DFT results

Compound; Symmetry; Case; Theory; Remark; Density of states within about 0.2 eV of the Fermi energy [states/eV per atom]
TiRh2Al3; P4/mmm; -; r²SCAN; -; 0.383
Zr4NO; No. 109; (110) slab, 5.4 Å thick film; GGA-PBEsol; -; 1.343
Hf5In2; -; (100) film, about 13 Å thick ({211} on the underlying cubic axes); HSEsol+SOC; -; 0.780
Mo4W2Nb3; No. 164; (10-10) slab, 3.9 Å thick film; r2SCAN+SOC; doubtful; 0.865
BaSrCu2Si2; P-3m1; -; LDA; -; 0.677
NiCu2Sn4; C2/m; (010) surface, 6.2 Å film; GGA-PBEsol; -; 0.513
NiIr4; No. 166; -; LDA; -; 1.246
Al5NiCo2Ir2; No. 10; (110) slab, 5.3 Å thick film; r²SCAN; -; 0.585